At the r2SCAN level, the (100) face of ThAsS in P4/nmm, no. 129 (7.9 Å thick) shows an ionization potential of 4.5 eV.
According to BLYP+D3(BJ), the (110) face of ordered Mg$_{0.5}$Cd$_{0.5}$Te in Pmc2$_1$, no. 26 (4.0 Å thick) has an ionization potential of 5.2 eV.
According to LDA, a 2D sheet of CaGe$_2$As$_2$ in R$\bar{3}$m, no. 166 (2 monolayers) has an ionization potential of 4.1 eV.
At the HSE06 level, the (110) surface of K2LiGaAs2 in Cmce (14.4 Å film) shows an ionization potential of 3.7 eV.
According to TASK, the (11$\bar{2}$0) face of BeZn$_2$Te$_3$ in P3m1, no. 156 (6.3 Å thick) has an ionization potential of 5.6 eV.
At the HSE06 level, the (110) face of ordered Sr$_{0.5}$Ca$_{0.5}$O in P4/mmm, no. 123 (17.4 Å thick) shows an ionization potential of 4.5 eV.
At the PBEsol level, the (010) face of CdZn$_4$Se$_3$Te$_2$ in Imm2, no. 44 (8.4 Å thick) shows an ionization potential of 5.1 eV.
At the HISS level, the (110) face of FeF$_2$ (iron(II) fluoride) in C2/m, no. 12 (6.5 Å thick) (remark: not the ground state; doubtful: this k-mesh is coarse for a metal) shows an ionization potential of 6.6 eV.